Formula; System; Theory; Remark; Average defect-induced change in the initial-state O 1s binding energy of the same atoms [eV]
low-density non-crystalline InGaZnO4 (mass density 5.53 g/cm³); "10 non-hydroxyl O atoms (those within 4 Å of the defect) at interstitial H (charge -1; as a hydroxyl; nearest metals Zn at 2.4 Å, Ga at 2.5 Å, In at 2.5 Å, In at 2.8 Å and Ga at 3.2 Å)"; r²SCAN; "not checked against measurements; a learned potential made the glass; metals trap two of the electrons, and in HSE06 such forms are almost never as stable as charge +1; includes a lasting rearrangement of the glass; without the cell's charged background, about 0.2 eV higher per unit of positive charge"; -0.11